According to r2SCAN+rVV10, elpasolite cesium lithium yttrium chloride has an E_form of -2.54 eV per atom.

According to r2SCAN meta-GGA, Ga2Ag2Se3S (C2) has an E_form of -0.56 eV per atom.

According to r2SCAN+rVV10, Al4P6S18 (C2) has an E_form of -0.63 eV per atom.

According to r2SCAN meta-GGA, Cs3Ca2Cl7 (I4/mmm) has an E_form of -2.57 eV per atom.